{"formula": "monoclinic HfVO4", "sg": "P2/c, No. 13", "xc": "r2SCAN+U, at 300 K with vibrations", "volume at 300 K with vibrations by r2SCAN+U [Å³ per atom]": 10.38}
{"formula": "rhombohedral CuFeO3", "sg": "R-3, No. 148", "xc": "r2SCAN+U, at 300 K with vibrations", "volume at 300 K with vibrations by r2SCAN+U [Å³ per atom]": 9.87}